DFT results

crystal & case & functional & remark & result \\
\hline
cyclo[CCHCH2CH(O)CHCH] adsorbed on Ru(10-15) & - & optB88-vdW//rev-vdW-DF2 & the same calculation in rev-vdW-DF2 missed its lab check & E_form (ref. H2O(g), CH4(g), H2(g)) 5.05 eV \\
O-O dimer formed by self-trapped holes (peroxide, defect charge +2) in a-InGaZnO4 prepared at a cooling rate of 3 K/ps & on atoms within a few Å of an O site at the top of the valence band, originally bonded to Ga at 1.82 Å, Zn at 1.98 Å, Zn at 2.02 Å, Zn at 2.11 Å, Fermi level at the conduction band minimum, against the perfect film & hybrid DFT (HSE06) & a learned potential made the glass; not checked against measurements, and a related check on crystals missed; one site in one model & E_form, charge state +2 3.29 eV \\
SiH3/Rh(211) & - & rev-vdW-DF2 & this method missed its lab check; a bond is so stretched that an adsorbate may be little more than its pieces; some starts fell apart, so it may be short-lived & formation energy with SiH4(g) and H2(g) as reference states -2.49 eV \\
CH2N adsorbed on Mo(111) & - & optB88-vdW//rev-vdW-DF2 & the same calculation in rev-vdW-DF2 missed its lab check & E_form (ref. CH4(g), NH3(g), H2(g)) 0.25 eV \\
CHCCHCHCHC/Ir(111) & - & rev-vdW-DF2 & this method missed its lab check & formation energy with CH4(g) and H2(g) as reference states 5.26 eV \\